Computed values

Crystal & Space group & Case & Method & Remark & Result \\
\hline
marcasite lithium superoxide (101) & Pnnm & O-terminated, with Li beneath & r2SCAN meta-GGA & - & computed band gap at the surface 0.08 eV \\
scandium(III) telluride (010) & Fddd & Sc$_{2}$Te$_{3}$-terminated, with Sc$_{2}$Te$_{3}$ beneath, from the bulk band edges & r²SCAN+rVV10 & - & ionization energy 4.9 eV \\
ordered ferroelectric Hf$_{0.5}$Zr$_{0.5}$O$_{2}$ & - & B$_{\mathrm{i}}$ migration, singly negative & HSE06 hybrid DFT & this method missed its lab check & E$_{m}$ along [0 0 1] 1.56 eV \\
Al$_{2}$GaN$_{3}$ & Cm & Al-site vacancy, position 2a, x/a = 0.39, y/b = 0, z/c = 0.28 & r²SCAN with HSE06 band edges & - & (−2/−3) level relative to the valence band maximum 2.92 eV; (−2/−3) level's depth below the conduction band minimum 1.77 eV \\
Ni$_{3}$Ge$_{4}$ (010) & C2/m & Ni$_{3}$Ge$_{4}$-terminated, with Ni$_{3}$Ge$_{4}$ beneath & r2SCAN meta-GGA & - & surface energy 1.4 J/m2 \\
Sn$_{2}$V (001) & Fddd & terminated by 2 Sn, with Sn and 2 V beneath & r2SCAN meta-GGA & - & work function φ 4.6 eV \\
ThRb$_{8}$O$_{6}$ & R$\bar{3}$ & - & r²SCAN+rVV10 & - & computed direct gap E$_{g}$,dir with spin-orbit coupling included 2.07 eV \\
KAsO3 & P212121 & (010) surface, ending in O over O, from the bulk band edges & r2SCAN meta-GGA & - & electron affinity χ 4.0 eV \\